Calculations on Au$_{2}$InSi$_{3}$ (space group P$\bar{4}$m2, No. 115) with r²SCAN yield a ρ$_{0λ}$ along c of 13.48 10⁻¹⁶ Ω m².
In experiments on Ga2O3 (β, C2/m) at ambient pressure, the electronic permittivity is 3.6 and the refractive index is 1.95 (at 589 nm). Calculations on Ga2O3 (space group R-3) (at 3 GPa) with r²SCAN yield a softest optical mode frequency at q = 0 (negative if unstable) of 137.4 cm-1, an average high-frequency dielectric constant of 3.831, a long-wavelength refractive index n$_{∞}$ averaged over polarisation directions of 1.957 and a birefringence Δn (n$_{e}$ − n$_{o}$) of -0.089.
With SevenNet-l3i5 (machine-learned potential), we obtain for Pd$_{5}$V (space group Cmmm, No. 65) a V/N of 15 Å³/atom.
Calculations on AgAlS$_{4}$Sn (space group I$\bar{4}$, No. 82) with PBEsol yield a softest optical mode frequency at q = 0 (negative if unstable) of 58.06 cm-1, an average high-frequency dielectric constant of 6.829, a long-wavelength refractive index n$_{∞}$ averaged over polarisation directions of 2.613 and a birefringence Δn (n$_{e}$ − n$_{o}$) of -0.040.